{"compound": "CuGa2Mg6", "space_group": "#189", "method": "SevenNet-l3i5 (machine-learned potential)", "shear modulus (Hill average) [GPa]": 13.44, "Young's modulus (Hill average) [GPa]": 36.82, "elastic constant C11 [GPa]": 75.31, "elastic constant C12 [GPa]": 41.37, "elastic constant C13 [GPa]": 41.31, "elastic constant C33 [GPa]": 45.83}
{"compound": "AgAlGeS4", "space_group": "#82", "system": "+1% uniaxial strain along [001]", "method": "vdW-DF-C09", "hole mass (harmonic mean over directions) [m_e]": 1.247}
{"compound": "CdPbSe3Sn2Te", "space_group": "#47", "method": "mBEEF", "remark": "doubtful", "density of states within about 0.4 eV of the Fermi level [states/eV per atom]": 0.113}
{"compound": "D022 niobium trialuminide", "space_group": "#139", "method": "r²SCAN", "energy of formation [eV per atom]": -0.49}
{"compound": "BN2Sc", "space_group": "#156", "method": "PET-MAD-S 1.6 (machine-learned potential)", "lowest optical phonon at the zone centre (negative if imaginary) [cm⁻¹]": -173.4}
{"compound": "Al3NiRu2", "space_group": "#123", "method": "r²SCAN", "density of states within about 0.2 eV of the Fermi level [states/eV per atom]": 0.531}
{"compound": "Al7P2As2Sb3", "space_group": "R3m", "method": "GGA-PBEsol", "remark": "doubtful", "mean electron mass [electron masses]": 0.16}
{"compound": "C8H18N4O6", "space_group": "#14", "system": "at 1 GPa", "method": "rVV10", "remark": "doubtful", "hole mass (harmonic mean over directions) [m_e]": 6.894}
{"compound": "HfN4VZr2", "space_group": "#5", "system": "spins alternating (110) planes", "method": "HISS", "volume [Å³ per atom]": 11.4}
{"compound": "Au2InZr3", "space_group": "#123", "system": "+2% uniaxial strain along [001]", "method": "PET-MAD-S 1.6 (machine-learned potential)", "volume [Å³ per atom]": 20.4}
{"compound": "IrRh2Co2Cu3", "space_group": "Fmmm", "method": "SOGGA", "theoretical band gap [eV]": 0.00}
{"compound": "AlPS2Se2", "space_group": "#1", "method": "GGA-PBEsol", "lowest optical phonon at the zone centre (negative if imaginary) [cm⁻¹]": 69.70, "mean electronic relative permittivity": 6.333, "long-wavelength refractive index (mean over directions)": 2.517}
{"compound": "Pt2Ta3TiV2", "space_group": "#107", "method": "r²SCAN", "theoretical band gap [eV]": 0.00}
{"compound": "Be2Cd3Se4Te", "space_group": "#160", "method": "GGA-PBEsol", "volume [Å³ per atom]": 24.5}
{"compound": "Li3MgO", "space_group": "#221", "method": "HSEsol+SOC", "lowest optical phonon at the zone centre (negative if imaginary) [cm⁻¹]": 159.0}
{"compound": "Co4NiPt", "space_group": "#25", "method": "BEEF-vdW", "net moment [μB per atom]": 1.31}
{"compound": "Pt2YZn3", "space_group": "#191", "method": "PBEsol+SOC", "remark": "doubtful", "density of states within about 0.2 eV of the Fermi level [states/eV per atom]": 0.453}
{"compound": "GeC (germanium carbide)", "space_group": "#160", "method": "GGA-PBEsol", "volume [Å³ per atom]": 11.9}
{"compound": "36H-carborundum", "system": "+3% uniaxial strain along [0001]", "method": "HSE06", "mean transverse strain [%]": -0.232}
{"compound": "FeCoPdNi", "space_group": "P2/m", "system": "+1% biaxial strain in the (001) plane", "method": "CHGNet 0.3.0 (machine-learned potential)", "volume [Å³ per atom]": 12.4}
{"compound": "CuPdTi4", "space_group": "#123", "method": "r²SCAN", "volume [Å³ per atom]": 15.6}
{"compound": "ZrIrSi", "space_group": "P21/m", "method": "TM", "density of states within about 0.4 eV of the Fermi level [states/eV per atom]": 0.549}
{"compound": "Ga2Al4AsP5", "space_group": "P3m1", "method": "GAM", "volume [Å³ per atom]": 21.1}
{"compound": "ReS4Ti", "space_group": "#164", "system": "at 2 GPa", "method": "rev-vdW-DF2", "density of states within about 0.4 eV of the Fermi level [states/eV per atom]": 0.644, "spin polarisation near the Fermi level [%]": 7.74, "largest spin moment on one atom [μB]": 0.395}